First-principles data

With RPBE, we obtain for a Heusler Ni2ZrIn(110) slab an adsorption energy of whole N2 in RPBE of -0.54 eV.

With RPBE, we obtain for the (112) surface of Zr2Co2Zn (space group Immm) an adsorption energy of whole N2 in RPBE of -0.87 eV.

Calculations on an orthorhombic MnFeB3(131) slab (space group Cmcm) with RPBE yield an adsorption energy of whole N2 in RPBE of -0.28 eV.

With RPBE, we obtain for an orthorhombic SrZn(101) slab (space group Pnma) an adsorption energy of whole N2 in RPBE of -0.11 eV.

Calculations on a tetragonal Ir3Si(101) slab (space group I4/mcm) with RPBE yield an adsorption energy of whole N2 in RPBE of -0.64 eV.

With RPBE, we obtain for a cubic ordered Hf0.75Ti0.25C(100) slab (space group Pm-3m) an adsorption energy of whole N2 in RPBE of -0.11 eV.

With RPBE, we obtain for an eta-TiNi3(0001) slab (space group P63/mmc) an adsorption energy of whole N2 in RPBE of -0.23 eV.

With RPBE, we obtain for a hexagonal Sc3V2Si3(10-10) slab (space group P63/mcm) an adsorption energy of whole N2 in RPBE of -2.05 eV.

Calculations on an orthorhombic Hf3Cu2Ge3(130) slab (space group Cmcm) with RPBE yield an adsorption energy of whole N2 in RPBE of -1.59 eV.

With RPBE, we obtain for a trigonal Co5Al6(0001) slab (space group P-3m1) an adsorption energy of whole N2 in RPBE of -0.56 eV.

With RPBE, we obtain for the (10-10) surface of CaGa2P2 (space group P63/mmc) an adsorption energy of whole N2 in RPBE of -0.09 eV.

Calculations on a rhombohedral MgHf3N4(01-18) slab (space group R-3m) with RPBE yield an adsorption energy of whole N2 in RPBE of -0.33 eV.

Calculations on a TiP-type zirconium monoarsenide(10-10) slab with RPBE yield an adsorption energy of whole N2 in RPBE of -0.22 eV.

Calculations on a trigonal HfZrN(10-11) slab (space group P3m1) with RPBE yield an adsorption energy of whole N2 in RPBE of -2.40 eV.

Calculations on the (111) surface of Pu3InN (space group Pm-3m) with RPBE yield an adsorption energy of whole N2 in RPBE of -0.53 eV.

Calculations on the (100) surface of Ca3InO (space group Pm-3m) with RPBE yield an adsorption energy of whole N2 in RPBE of -0.15 eV.

Calculations on an orthorhombic Mn11Sn8(001) slab (space group Pnma) with RPBE yield an adsorption energy of whole N2 in RPBE of -0.26 eV.

Calculations on an orthorhombic Ti3B4(001) slab (space group Immm) with RPBE yield an adsorption energy of whole N2 in RPBE of -1.57 eV.

With RPBE, we obtain for an orthorhombic ZrMoSi(101) slab (space group Pnma) an adsorption energy of whole N2 in RPBE of -1.62 eV.

With RPBE, we obtain for a tetragonal Y2InGe2(210) slab (space group P4/mbm) an adsorption energy of whole N2 in RPBE of -0.36 eV.

With RPBE, we obtain for the (111) surface of Fe21Al2B6 (space group Fm-3m) an adsorption energy of whole N2 in RPBE of -0.26 eV.

Calculations on a tetragonal CaCu4Ga2(310) slab (space group P42/mnm) with RPBE yield an adsorption energy of whole N2 in RPBE of -0.11 eV.

Calculations on a monoclinic ordered Hf1.5Ti0.5N(101) slab (space group Pm) with RPBE yield an adsorption energy of whole N2 in RPBE of -1.89 eV.

With RPBE, we obtain for the (10-14) surface of CrBO3 (space group R-3c) an adsorption energy of whole N2 in RPBE of -0.12 eV.